Relaxed structures from a DFT study of randomly placed Ru atoms on Ta sites in Ta2N (P-3m1); 3.0 per 100 lattice sites, or 5% of the Ta sites

They can include metastable forms, forms that only their symmetry keeps from distorting, and reference structures, such as a clean host or a free molecule. Many lattices were held, and may come from another functional. Learned potentials proposed many of the starting structures, and made any amorphous part.

A periodic cell (66 N, 6 Ru and 126 Ta atoms), relaxed in PBEsol with the lattice free:
198
Lattice="6.1173 -5.2965 9.719 9.1898 10.6085 -0.0058 -7.6631 7.9597 9.7311" pbc="T T T"
Ta 0.014 1.756 1.237
Ta 4.629 4.405 1.219
Ta 6.149 7.001 1.224
Ta 7.672 9.72 1.227
Ru 7.691 6.475 3.139
Ta 1.52 0.894 3.621
Ta 0.004 3.56 3.62
Ta 3.057 3.55 3.626
Ta 6.162 3.613 3.634
Ta 4.636 6.135 3.6
Ta 1.546 6.214 3.626
Ta 6.115 8.82 3.615
Ta 9.166 8.83 3.641
Ta 3.09 8.859 3.615
Ta 4.603 11.464 3.6
Ta 7.688 11.523 3.568
Ta 4.596 0.906 3.673
N 4.601 7.915 4.783
N 7.629 7.921 4.833
N 3.031 10.637 4.773
N 6.162 10.613 4.756
N 4.596 13.241 4.841
N 3.034 0.008 4.878
N -1.542 2.646 4.862
N 7.663 2.65 4.872
N 1.525 2.658 4.871
N 4.598 2.687 4.881
N -0.004 5.328 4.865
N 3.065 5.327 4.871
N 6.076 5.292 4.939
N 9.226 5.282 4.927
N 10.687 7.939 4.881
N 1.539 7.987 4.854
N 9.163 10.599 4.861
Ta 1.496 -0.89 6.103
Ta 4.601 -0.884 6.084
Ta -0.014 1.771 6.105
Ta 3.05 1.764 6.108
Ta 6.131 1.764 6.107
Ta -1.544 4.423 6.083
Ta 1.521 4.446 6.101
Ta 7.64 4.444 6.078
Ta -0.015 7.107 6.088
Ta 3.097 7.13 6.076
Ta 6.087 7.113 6.086
Ta 9.149 7.054 6.092
Ta 12.243 7.068 6.104
Ta 1.566 9.762 6.066
Ta 7.57 9.752 6.096
Ta 3.074 12.323 6.077
Ta 6.097 12.307 6.071
Ta 4.608 15.023 6.074
Ta 4.543 4.4 6.155
Ru 4.564 9.75 6.645
Ta -3.065 3.517 8.427
Ta 0.033 8.852 8.396
Ta 3.112 14.196 8.421
Ta 3.066 -1.756 8.473
Ta 6.119 -1.754 8.483
Ta 1.525 0.9 8.484
Ta 4.596 0.901 8.476
Ta 7.65 0.897 8.474
Ta 6.122 3.547 8.476
Ta 9.19 3.544 8.473
Ta 12.26 3.529 8.48
Ta -0.026 3.555 8.472
Ta 3.035 3.551 8.498
Ta -4.579 6.21 8.471
Ta -1.558 6.204 8.464
Ta 1.502 6.198 8.474
Ta 4.579 6.2 8.476
Ta 7.656 6.183 8.487
Ta 10.719 6.193 8.475
Ta 13.774 6.188 8.477
Ta -3.076 8.803 8.518
Ta 9.185 8.85 8.461
Ta 3.056 8.879 8.494
Ta 6.106 8.857 8.495
Ta -1.526 11.537 8.503
Ta 1.519 11.54 8.463
Ta 4.579 11.504 8.503
Ta 7.655 11.504 8.465
Ta 0.012 14.139 8.474
N -3.066 5.274 9.641
N -1.461 7.991 9.63
N 4.593 -2.648 9.723
N 7.659 -2.647 9.747
N 3.061 0.007 9.715
N 6.125 0.007 9.731
N 9.189 0.024 9.736
N 10.72 2.643 9.711
N -1.551 2.681 9.729
N 1.499 2.666 9.723
N 4.589 2.668 9.722
N 7.657 2.656 9.716
N -0.031 5.326 9.712
N 3.041 5.326 9.717
N 6.109 5.313 9.722
N 9.184 5.308 9.718
N 12.251 5.299 9.705
N -4.641 7.951 9.673
N 1.481 7.975 9.729
N 4.562 7.954 9.72
N 7.673 7.958 9.713
N 10.711 7.955 9.702
N -3.046 10.572 9.735
N -0.006 10.607 9.722
N 3.013 10.644 9.724
N 6.13 10.636 9.721
N 9.188 10.616 9.708
N -1.542 13.282 9.694
N 1.575 13.312 9.655
N 4.588 13.306 9.725
N 0.016 15.911 9.721
N 3.073 15.92 9.711
N 1.533 18.541 9.736
Ta 1.503 4.439 10.949
Ta 10.714 4.408 10.923
Ta 3.018 7.094 10.947
Ta 6.105 7.096 10.933
Ta 12.249 7.069 10.944
Ta 4.571 9.744 10.937
Ta 7.649 9.738 10.941
Ta 10.714 9.72 10.94
Ta 3.021 12.415 10.939
Ta 4.627 15.079 10.947
Ta 4.587 -0.883 10.961
Ta 7.665 -0.901 10.967
Ta -0.023 1.786 10.952
Ta 3.048 1.775 10.95
Ta 6.116 1.771 10.961
Ta 9.183 1.761 10.962
Ta 4.57 4.44 10.956
Ta 7.644 4.42 10.952
Ta -1.585 4.488 10.956
Ta -6.084 7.051 10.969
Ta -0.07 7.087 10.955
Ta 9.177 7.074 10.953
Ta -4.573 9.642 10.969
Ta -1.568 9.647 10.963
Ta 1.502 9.76 10.966
Ta 6.104 12.395 10.966
Ta 1.506 14.967 10.962
Ru -0.1 11.999 11.355
Ru -3.107 6.986 11.52
Ta 3.059 -1.768 13.336
Ta 1.526 0.844 13.284
Ta 4.586 0.913 13.336
Ta 3.033 3.55 13.308
Ta 0.027 3.568 13.335
Ta 6.112 3.569 13.341
Ta 7.614 6.231 13.299
Ta 4.615 6.256 13.288
Ta 3.06 8.842 13.343
Ta 9.189 8.836 13.328
Ta -0.018 8.859 13.337
Ta 6.168 8.906 13.29
Ta 4.585 11.505 13.335
Ta 7.665 11.522 13.339
Ta 1.5 11.576 13.349
Ta -4.607 6.209 13.385
Ta -1.569 6.238 13.359
Ta 1.562 6.189 13.354
Ta 3.018 14.138 13.366
Ta 6.124 14.158 13.353
N 1.527 2.617 14.485
N 0.005 5.319 14.519
N 3.11 5.355 14.46
N 4.622 8.005 14.496
N 3.061 0.028 14.569
N -1.511 2.678 14.58
N 4.571 2.701 14.57
N -3.067 5.286 14.609
N 6.099 5.321 14.573
N -1.489 7.965 14.628
N 1.535 7.955 14.559
N 7.648 7.959 14.581
N 3.052 10.614 14.567
N 6.112 10.625 14.589
N 9.192 10.621 14.572
N 4.583 13.266 14.591
Ta 0.033 1.813 15.798
Ta 3.011 1.828 15.783
Ta -1.482 4.435 15.813
Ta 4.502 4.495 15.791
Ta 0.075 7.015 15.817
Ta 6.059 7.102 15.782
Ta 1.541 9.676 15.8
Ta 4.568 9.671 15.805
Ta 7.666 9.725 15.798
Ta 6.134 12.376 15.808
Ta 3.093 12.347 15.87
Ru 3.003 6.707 16.249
Ru 1.48 4.411 16.38
Ta -0.037 3.577 18.201
Ta 1.553 6.198 18.248
Ta 3.016 8.864 18.151
Ta 7.656 11.498 18.187

A periodic cell (66 N, 6 Ru and 126 Ta atoms), relaxed in PBEsol with the lattice free:
198
Lattice="10.7234 7.9561 0.0028 -4.6039 7.9729 9.7191 7.6567 -7.9464 9.6822" pbc="T T T"
Ta 3.084 1.763 1.222
Ta 4.621 4.398 1.239
Ta 9.191 7.07 1.214
Ta 7.694 4.408 1.279
Ta 3.06 -1.81 3.614
Ta 1.537 0.872 3.609
Ta 4.592 0.874 3.61
Ta 7.685 0.899 3.622
Ta -0.007 3.534 3.63
Ta 3.068 3.53 3.614
Ta 6.134 3.536 3.617
Ta 9.215 3.535 3.627
Ta 4.598 6.186 3.623
Ta 7.651 6.203 3.621
Ta 10.688 6.218 3.567
Ta 9.186 8.854 3.613
N 4.643 -2.647 4.757
N 3.072 -0.019 4.837
N 6.118 -0.021 4.837
N 4.585 2.646 4.843
N 12.209 5.332 4.768
N 10.729 7.953 4.849
N 1.537 2.642 4.851
N 7.665 2.677 4.858
N 10.802 2.668 4.865
N -0.002 5.311 4.857
N 3.059 5.289 4.852
N 6.136 5.3 4.859
N 9.207 5.301 4.858
N 4.613 7.956 4.853
N 7.661 7.969 4.857
N 9.177 10.615 4.864
Ta 12.403 1.808 6.049
Ta 6.042 -3.55 6.068
Ta 4.583 -0.938 6.071
Ta 7.682 -0.876 6.051
Ta 0.001 1.759 6.082
Ta 3.065 1.755 6.092
Ta 6.143 1.75 6.064
Ta 9.219 1.781 6.062
Ta -1.547 4.435 6.091
Ta 1.528 4.412 6.096
Ta 4.603 4.412 6.086
Ta 7.683 4.427 6.092
Ta 10.811 4.432 6.073
Ta 12.283 7.026 6.075
Ta -0.022 7.074 6.113
Ta 3.054 7.092 6.06
Ta 6.133 7.074 6.087
Ta 9.201 7.075 6.093
Ta 4.561 9.741 6.087
Ta 7.654 9.736 6.094
Ru 13.838 4.528 6.623
Ru 7.679 0.847 7.91
Ru 3.215 8.648 7.997
Ta 16.857 0.898 8.447
Ta 4.58 6.189 8.435
Ta 7.691 11.524 8.417
Ta 7.672 -4.391 8.452
Ta 3.057 -1.775 8.48
Ta 12.277 -1.767 8.475
Ta 6.141 -1.69 8.477
Ta 9.158 -1.709 8.463
Ta 1.541 0.9 8.459
Ta 4.662 0.892 8.477
Ta 10.635 0.878 8.46
Ta 13.794 0.855 8.451
Ta 6.161 3.496 8.474
Ta 9.13 3.498 8.474
Ta 12.229 3.542 8.484
Ta 15.313 3.526 8.483
Ta 0.012 3.563 8.465
Ta 3.071 3.552 8.467
Ta -1.534 6.213 8.471
Ta 1.547 6.242 8.485
Ta 7.632 6.206 8.457
Ta 10.694 6.197 8.457
Ta 0.076 8.845 8.48
Ta 6.047 8.86 8.483
Ta 9.159 8.86 8.459
Ta 4.549 11.429 8.519
Ta 6.113 14.127 8.483
N 6.155 -5.288 9.707
N 9.197 -5.297 9.679
N 13.812 -2.697 9.694
N 4.617 -2.623 9.71
N 7.66 -2.616 9.703
N 10.718 -2.646 9.682
N 3.066 0.03 9.699
N 12.224 0.031 9.683
N 15.329 0.02 9.688
N 10.685 2.627 9.705
N 13.764 2.648 9.701
N 1.538 2.668 9.695
N 4.612 2.665 9.709
N 0.006 5.329 9.702
N 6.115 5.341 9.704
N 9.169 5.294 9.68
N 12.222 5.327 9.704
N 3.068 5.352 9.712
N -1.521 7.981 9.707
N 4.59 7.969 9.72
N 7.624 7.994 9.685
N 10.715 7.977 9.677
N 0.039 10.597 9.731
N 6.161 10.633 9.688
N 9.167 10.62 9.696
N 4.602 13.231 9.723
N 7.638 13.26 9.712
N 6.073 -0.007 9.793
N 9.234 -0.028 9.772
N 7.643 2.723 9.788
N 1.499 7.962 9.774
N 3.035 10.673 9.783
Ta 7.668 -6.178 10.921
Ta 6.136 -3.508 10.938
Ta 9.199 -3.522 10.914
Ta 13.793 -0.884 10.9
Ta 7.654 -0.841 10.936
Ta 3.076 1.782 10.928
Ta 9.158 1.755 10.92
Ta 12.242 1.776 10.937
Ta 15.318 1.786 10.931
Ta -1.537 4.429 10.934
Ta 1.547 4.439 10.928
Ta 4.603 4.448 10.928
Ta 10.699 4.417 10.916
Ta 13.767 4.432 10.927
Ta -3.072 7.079 10.936
Ta 9.179 7.087 10.897
Ta 12.228 7.089 10.938
Ta 3.097 7.158 10.92
Ta 7.62 9.75 10.94
Ta 10.715 9.747 10.908
Ta 6.118 12.341 10.942
Ta 4.54 -0.889 10.996
Ta 10.764 -0.908 10.968
Ta 6.142 1.773 10.954
Ta 7.65 4.483 10.983
Ta -0.036 7.064 10.976
Ta 6.116 7.14 10.965
Ta 1.601 9.736 10.959
Ru 4.597 9.719 11.014
Ta 9.174 -1.762 13.298
Ta 6.097 -1.743 13.327
Ta 1.527 0.933 13.276
Ta 4.558 0.923 13.347
Ta 7.626 0.895 13.338
Ta 10.704 0.889 13.325
Ta 13.776 0.91 13.303
Ta -0.034 3.525 13.329
Ta 9.16 3.486 13.275
Ta 3.078 3.589 13.298
Ta 6.117 3.57 13.336
Ta 12.225 3.569 13.317
Ta 15.295 3.566 13.324
Ta 1.558 6.22 13.275
Ta 4.609 6.22 13.319
Ta 7.671 6.224 13.341
Ta 10.68 6.152 13.262
Ta 13.742 6.224 13.343
Ta 9.216 8.768 13.278
Ta 6.096 8.918 13.305
Ta 7.676 11.526 13.308
N 10.73 7.947 14.411
N 9.219 10.529 14.447
N 9.155 0.001 14.544
N 1.501 2.671 14.538
N 10.707 2.695 14.546
N 9.183 5.255 14.477
N 7.65 8.022 14.51
N 4.562 -2.622 14.562
N 2.996 0.035 14.573
N 6.096 0.021 14.575
N 4.558 2.683 14.579
N 7.628 2.693 14.573
N 13.772 2.681 14.551
N 3.041 5.303 14.566
N 6.122 5.339 14.571
N 12.205 5.346 14.569
N 4.639 7.965 14.574
Ta 12.082 7.164 15.75
Ta 4.539 -0.844 15.789
Ta 2.96 1.813 15.795
Ta 6.098 1.81 15.793
Ta 9.182 1.79 15.777
Ta 4.58 4.446 15.811
Ta 7.684 4.496 15.784
Ta 10.658 4.484 15.797
Ta 13.746 4.458 15.792
Ta 6.199 7.124 15.785
Ru 10.561 10.05 16.129
Ru 9.076 7.254 16.243
Ta 9.202 3.512 18.135
Ta 4.607 0.903 18.16
Ta 6.125 3.561 18.179
Ta 10.717 6.187 18.179
N 3.06 0.023 19.391

A periodic cell (66 N, 6 Ru and 126 Ta atoms), relaxed in PBEsol with the lattice free:
198
Lattice="-6.1238 5.313 9.6756 -10.7338 -7.9678 -4.8482 3.0691 -10.6098 9.6708" pbc="T T T"
N -10.668 -7.964 -4.784
Ta -10.618 -9.802 -1.233
Ta -12.242 -7.086 -1.234
Ta -9.168 -7.119 -1.22
Ta -7.665 -4.42 -1.248
Ta -4.611 -4.426 -1.236
N -10.722 -7.992 -0.01
N -7.677 -7.912 0.043
N -12.278 -5.318 -0.005
N -9.2 -5.311 -0.016
N -6.14 -5.329 -0.025
N -4.576 -2.636 -0.013
N -9.193 -10.546 0.115
Ta -7.691 -11.5 1.214
Ta -6.175 -8.845 1.217
Ta -10.748 -6.183 1.211
Ta -4.614 -6.196 1.228
Ta -9.196 -3.536 1.219
Ta -6.134 -3.548 1.212
Ta -3.072 -3.526 1.234
Ta -1.525 -0.847 1.226
Ta -9.194 -8.792 1.282
Ta -7.667 -6.131 1.278
Ta -4.639 -0.896 1.274
Ta -6.096 -12.378 3.538
Ta -7.706 -15.054 3.617
Ta -9.196 -12.41 3.622
Ta -10.72 -9.751 3.61
Ta -7.671 -9.748 3.623
Ta -4.599 -9.727 3.606
Ta -12.244 -7.086 3.593
Ta -9.192 -7.074 3.624
Ta -6.137 -7.085 3.608
Ta -3.066 -7.078 3.596
Ta -13.777 -4.411 3.574
Ta -10.722 -4.415 3.586
Ta -7.662 -4.414 3.609
Ta -4.574 -4.431 3.609
Ta -1.449 -4.43 3.617
Ta -6.115 -1.815 3.56
Ta -3.041 -1.76 3.604
Ta -9.173 -1.75 3.609
Ta -4.604 0.904 3.595
N -6.113 -0.042 4.745
N -9.193 -15.926 4.828
N -6.149 -15.927 4.836
N -7.616 -13.263 4.795
N -4.622 -13.283 4.839
N -9.19 -10.643 4.843
N -6.149 -10.639 4.834
N -3.063 -10.617 4.823
N -13.751 -7.976 4.835
N -10.736 -7.96 4.836
N -4.597 -7.962 4.835
N -1.518 -7.956 4.839
N -15.315 -5.268 4.817
N -12.237 -5.304 4.812
N -9.196 -5.289 4.842
N -6.127 -5.309 4.831
N -3.036 -5.306 4.83
N -13.807 -2.628 4.8
N -10.717 -2.638 4.823
N -7.65 -2.63 4.845
N -4.585 -2.63 4.83
N -1.487 -2.648 4.836
N -9.17 0.03 4.824
N -3.06 0.011 4.827
N -7.679 -7.982 4.853
N -0.029 -5.333 4.915
Ta -7.712 -16.792 6.047
Ta -3.059 -3.526 6.049
Ta -7.611 -0.823 6.049
Ta -3.123 1.791 6.047
Ta -6.18 -14.165 6.068
Ru -9.222 -14.095 6.12
Ta -7.679 -11.557 6.072
Ta -10.729 -11.539 6.062
Ta -4.601 -11.505 6.059
Ta -1.541 -11.495 6.074
Ta -12.257 -8.867 6.079
Ta -9.227 -8.87 6.081
Ta -6.122 -8.854 6.067
Ta -3.065 -8.851 6.069
Ta 0.012 -8.854 6.067
Ta -13.801 -6.157 6.069
Ta -10.714 -6.181 6.077
Ta -7.659 -6.194 6.065
Ta -4.598 -6.194 6.067
Ta -1.567 -6.205 6.112
Ta 1.551 -6.166 6.068
Ta 0.017 -3.574 6.105
Ta -15.233 -3.543 6.123
Ta -12.242 -3.528 6.058
Ta -9.172 -3.515 6.07
Ta -6.114 -3.532 6.062
Ta -13.792 -0.879 6.077
Ta -10.707 -0.862 6.065
Ta -1.518 -0.893 6.071
Ta -4.623 -0.824 6.051
Ru -6.157 1.784 6.603
Ru -13.932 -4.765 8.232
Ta -10.637 -14.982 8.37
Ta -7.648 -15.022 8.428
Ta -6.122 -12.376 8.412
Ta -3.053 -12.374 8.426
Ta -12.255 -12.331 8.429
Ta -9.202 -12.33 8.431
Ta 0.019 -12.322 8.422
Ru 1.553 -9.782 8.377
Ru -10.71 -9.688 8.375
Ta -7.702 -9.728 8.43
Ta -4.591 -9.733 8.431
Ta -1.473 -9.723 8.435
Ta -9.25 -7.104 8.43
Ta -6.133 -7.072 8.427
Ta -10.818 -4.433 8.42
Ta -7.694 -4.428 8.438
Ta -4.607 -4.423 8.427
Ta -1.562 -4.402 8.408
Ta -12.307 -1.8 8.44
Ta -9.218 -1.769 8.434
Ta -6.139 -1.782 8.413
Ta -3.058 -1.771 8.442
Ta -13.769 -9.708 8.457
Ta -12.305 -7.102 8.456
Ta -3.053 -7.074 8.45
Ta 0.058 -7.093 8.456
Ta -7.642 0.907 8.461
Ta -4.593 0.894 8.476
Ta -6.123 3.582 8.463
N -3.038 -10.599 9.647
N -9.237 -5.313 9.634
N -0.035 -5.298 9.642
N -10.744 -13.26 9.657
N -4.593 -13.256 9.658
N -7.663 -13.245 9.652
N -12.33 -10.642 9.711
N -9.153 -10.637 9.69
N -6.142 -10.602 9.654
N -0.032 -10.624 9.711
N -13.751 -7.982 9.738
N -7.679 -7.965 9.65
N -4.605 -7.962 9.664
N -1.497 -7.952 9.664
N -10.759 -7.9 9.68
N -12.283 -5.318 9.671
N -6.134 -5.305 9.663
N -3.053 -5.313 9.681
N -10.754 -2.656 9.663
N -4.604 -2.661 9.667
N -1.53 -2.665 9.682
N -7.673 -2.65 9.664
N -9.207 0.003 9.676
N -6.149 -0.041 9.672
N -7.688 2.706 9.67
Ta -9.197 -14.135 10.889
Ta -10.728 -11.485 10.858
Ta -7.613 -11.522 10.939
Ta -4.588 -11.487 10.893
Ta -12.205 -8.881 10.917
Ta -9.219 -8.858 10.872
Ta -6.144 -8.838 10.892
Ta -3.052 -8.835 10.876
Ta 0.053 -8.824 10.885
Ta -7.682 -6.189 10.877
Ta -4.599 -6.189 10.904
Ta -1.486 -6.196 10.898
Ta -9.22 -3.54 10.889
Ta -6.138 -3.539 10.903
Ta -3.069 -3.549 10.917
Ta -7.682 -0.89 10.921
Ta -4.606 -0.857 10.897
Ta -6.131 1.788 10.858
Ta -10.715 -6.155 10.959
Ru -4.54 0.779 12.762
Ta -6.166 -7.039 13.231
Ta -12.296 -12.361 13.261
Ta -9.19 -12.368 13.258
Ta -10.725 -9.734 13.28
Ta -7.647 -9.717 13.262
Ta -4.555 -9.698 13.267
Ta -9.196 -7.078 13.264
Ta -3.054 -7.081 13.282
Ta -7.657 -4.401 13.27
Ta -4.586 -4.414 13.273
Ta -6.096 -1.72 13.3
N -4.62 -7.928 14.424
N -1.445 -7.904 14.391
N -9.179 -10.609 14.508
N -7.638 -7.958 14.512
N -6.128 -5.308 14.505
N -3.037 -5.294 14.483
N -4.578 -2.62 14.505
Ta -9.18 -8.832 15.734
Ta -6.062 -8.825 15.729
Ta -4.575 -6.233 15.706
Ta -1.539 -6.224 15.716
Ta -3.145 -3.578 15.793
